Computed values

GaAlP2 in P3m1, trigonal was studied in RPBE, where its softest optical mode frequency at q = 0 (negative if unstable) equals 93.60 cm^-1, its relative permittivity εr (electronic contribution, averaged over directions) equals 9.123 and its direction-averaged n(0) equals 3.020.

Within GGA-PBE, Cs2PtC2 in P-3m1 is found to have a softest optical mode frequency at q = 0 (negative if unstable) of 25.11 cm^-1.

Within LDA, A7 Sb (+2.25% [0001]/[1-100] shear strain) is found to have a softest optical mode frequency at q = 0 (negative if unstable) of 85.06 cm^-1.

Within GGA-PBEsol, RbGaH4 in I-4m2 (+3% shear strain between [001] and [110]) is found to have a calculated direct gap Eg,dir of 3.670 eV.

Within Stillinger-Weber (force field), an isolated sheet of MoSe2 (+1% in-plane uniaxial strain perpendicular to the shortest lattice vector) is found to have an E(ε) − E(0) of 1.010 meV/atom and a uniaxial membrane stress (negative in compression) of 1.021 N/m.

NiMn2 in P4/nmm, tetragonal was studied in MACE-MPA-0 (machine-learned potential), where its Hill shear modulus equals 68.50 GPa, its E_Hill equals 176.8 GPa, its polycrystalline Poisson's ratio ν (Hill average) equals 0.291, its longitudinal wave velocity of the polycrystalline aggregate equals 5.312 km/s, its polycrystalline transverse sound velocity equals 2.886 km/s and its θD from the mean sound velocity equals 426.6 K.

SnZrPb2O6 in P4mm, tetragonal was studied in LDA (remark: without LO-TO splitting), where its top zone-centre optical mode equals 788 cm^-1.

Within GGA-PBEsol, Gd2SiWO8 in I-4, tetragonal (under an applied pressure of 4 GPa) is found to have a cell parameter a of 5.044 Å, a unit-cell edge length c of 10.92 Å, a theoretical density of 7.823 g/cm^3, a mean distance to the closest neighbouring atom of 1.828 Å, a distance from gadolinium to the closest atom in its first coordination shell of 2.289 Å and a d_max from Gd to its first coordination shell of 2.430 Å.